DFT results

Crystal; Symmetry; Case; experiment; Method; Vacuum work function [eV]
Mo2Al; P-3m1; (10-11) surface, 8.8 Å film; -; r²SCAN+SOC; 3.9
WPt2Ni2; C2/m; (100) surface plane, d_slab = 9.0 Å; -; optB88-vdW; 4.9
Pd8InGa2; Immm; (001) surface plane, d_slab = 18.2 Å; -; PBEsol; 4.9
SrNiAl2; Cmcm; (001) surface plane, d_slab = 10.7 Å; -; HSE06; 3.8
Pt3Pd7; C2/m; (100) surface, 20.6 Å film; -; HSE06; 5.1
MgRhIn2; Cmcm; (001) surface plane, d_slab = 12.6 Å; -; r²SCAN; 4.0
Ca3PdIn3Sn2; P-62m; (10-10) surface plane, d_slab = 13.1 Å; -; r²SCAN; 3.5
SrIn5; Cmmm; (100) surface plane, d_slab = 9.4 Å; -; HISS; 3.8
Ca3InGa; Cmcm; (001) surface plane, d_slab = 7.9 Å; -; HSE06; 3.2
SrMg2PtIn; I4mm; (100) surface plane, d_slab = 6.6 Å; -; SOGGA; 3.4
Ni2Si; Fm-3m; (111) surface plane, d_slab = 6.1 Å; Ni2Si (Pnma): work function 4.94 eV; vdW-DF3-opt1; 4.7
PdZn5; P-62m; (10-10) surface plane, d_slab = 12.2 Å; -; HSE06; 3.9